Calculated properties

Calculations on a rearranged configuration of the OH-covered amorphous InGaZnO$_4$ surface after exchange of 0.9 OH groups per nm² for Br (surface area of 1.16 nm² per cell) with r2SCAN+rVV10 (remark: from a provisional projection; one patch of a glass that a learned potential made) yield an average Br–In ICOHP of added Br bonded to 1 In of -5.07 eV and a mean bromine–indium bond order (ICOBI) for added bromine bound to 1 In of 0.74.